Computed values

Within r2SCAN meta-GGA, La3CaO4Se3 in Amm2 is found to have a ⟨V_Bader⟩(Ca) of 13.0 Å^3, a ⟨V_Bader⟩(La) of 20.2 Å^3, a ⟨V_Bader⟩(O) of 14.7 Å^3 and a ⟨V_Bader⟩(Se) of 32.4 Å^3.
Within r²SCAN+rVV10, C12H12Br2CdN2 in C2/c is found to have a ⟨V_Bader⟩(N) of 13.9 Å^3, a ⟨V_Bader⟩(H) of 6.8 Å^3, a ⟨V_Bader⟩(Cd) of 16.6 Å^3, a ⟨V_Bader⟩(C) of 9.8 Å^3 and a ⟨V_Bader⟩(Br) of 38.9 Å^3.
Within r²SCAN+rVV10, MnMoS4 in Cmm2 is found to have a ⟨V_Bader⟩(Mn) of 9.2 Å^3, a ⟨V_Bader⟩(Mo) of 12.3 Å^3 and a ⟨V_Bader⟩(S) of 21.2 Å^3.
Within r2SCAN meta-GGA, CaNb2O3(PO4)2 in C2/c is found to have a ⟨V_Bader⟩(Ca) of 11.7 Å^3, a ⟨V_Bader⟩(Nb) of 9.0 Å^3, a ⟨V_Bader⟩(P) of 2.8 Å^3 and a ⟨V_Bader⟩(O) of 15.6 Å^3.
Within r2SCAN meta-GGA, Y3CSe2 in Fddd is found to have a ⟨V_Bader⟩(Y) of 15.1 Å^3, a ⟨V_Bader⟩(C) of 22.4 Å^3 and a ⟨V_Bader⟩(Se) of 30.3 Å^3.
Within r2SCAN meta-GGA, ZnNi2Y2 in Immm is found to have a ⟨V_Bader⟩(Y) of 16.2 Å^3, a ⟨V_Bader⟩(Ni) of 19.8 Å^3 and a ⟨V_Bader⟩(Zn) of 19.4 Å^3.
Within r2SCAN meta-GGA, LiAl(CN2)2 in Pbcn is found to have a ⟨V_Bader⟩(Li) of 3.3 Å^3, a ⟨V_Bader⟩(Al) of 3.5 Å^3, a ⟨V_Bader⟩(C) of 5.7 Å^3 and a ⟨V_Bader⟩(N) of 15.2 Å^3.
SnRh2La in R-3m was studied in r2SCAN meta-GGA, where its ⟨V_Bader⟩(La) equals 21.8 Å^3, its ⟨V_Bader⟩(Rh) equals 21.5 Å^3 and its ⟨V_Bader⟩(Sn) equals 21.6 Å^3.
ordered Cs0.8Rb0.2Br in I4/mmm was studied in r²SCAN+rVV10, where its ⟨V_Bader⟩(Cs) equals 40.6 Å^3, its ⟨V_Bader⟩(Rb) equals 31.6 Å^3 and its ⟨V_Bader⟩(Br) equals 48.8 Å^3.
CoNpGe in P-1 was studied in r2SCAN meta-GGA, where its ⟨V_Bader⟩(Np) equals 23.0 Å^3, its ⟨V_Bader⟩(Co) equals 13.0 Å^3 and its ⟨V_Bader⟩(Ge) equals 20.8 Å^3.
Li2Lu3Ge3 in Cmcm was studied in r2SCAN meta-GGA, where its ⟨V_Bader⟩(Li) equals 3.3 Å^3, its ⟨V_Bader⟩(Lu) equals 17.9 Å^3 and its ⟨V_Bader⟩(Ge) equals 32.1 Å^3.
NiCr3S6 in R-3 was studied in r2SCAN meta-GGA, where its ⟨V_Bader⟩(Ni) equals 10.1 Å^3, its ⟨V_Bader⟩(Cr) equals 9.3 Å^3 and its ⟨V_Bader⟩(S) equals 21.7 Å^3.
Cr3CsS5 in C2/m was studied in r2SCAN meta-GGA, where its ⟨V_Bader⟩(Cs) equals 32.8 Å^3, its ⟨V_Bader⟩(Cr) equals 9.7 Å^3 and its ⟨V_Bader⟩(S) equals 24.0 Å^3.
W3AlO8 in P-1 was studied in r²SCAN+U, where its ⟨V_Bader⟩(Al) equals 3.2 Å^3, its ⟨V_Bader⟩(W) equals 10.4 Å^3 and its ⟨V_Bader⟩(O) equals 11.7 Å^3.
Ga5PtHf in P4/mmm was studied in r2SCAN meta-GGA, where its ⟨V_Bader⟩(Hf) equals 14.8 Å^3, its ⟨V_Bader⟩(Pt) equals 22.3 Å^3 and its ⟨V_Bader⟩(Ga) equals 16.6 Å^3.
BiPd2Zr in P4/mmm was studied in r2SCAN meta-GGA, where its ⟨V_Bader⟩(Zr) equals 13.7 Å^3, its ⟨V_Bader⟩(Pd) equals 20.5 Å^3 and its ⟨V_Bader⟩(Bi) equals 24.6 Å^3.